DFT results

[r2SCAN+rVV10] α-cristobalite SiO2(101) with 4.9 single silanols per nm², band of the rock of SiH3 bonded to O (2 modes per cell) at the reacting site before the step O-SiH3* + H2O → O-SiH2(OH)* + H2 (earlier: SiH3(NiPr2) binds at O-H and loses NiPr2 as HNiPr2), 1.6 nm² cell (remark: such values missed their lab check in r2SCAN+rVV10): intensity-weighted mean harmonic frequency = 744 1/cm, harmonic band position after H → D exchange = 560 1/cm
[DFT-PBEsol] clean Si(111)-2×2 with adatoms, band of the Si-H stretch of SiH bonded to four Si (one mode per cell) at the reacting site after the step SiH4(g) → SiH3* + H* (at an adatom and the nearest rest atom (bare Si and bare Si)), 1.5 nm² surface cell (remark: the product may have lower forms): harmonic frequency = 2048 1/cm